We ran GGA-PBEsol on Li₂TiN₂ in P3̄m1 and found that its atomic volume is 9 Å³ per atom. When MgPdCuSi in F4̄3m is calculated with GGA-PBEsol, the atomic volume is 14 Å³ per atom.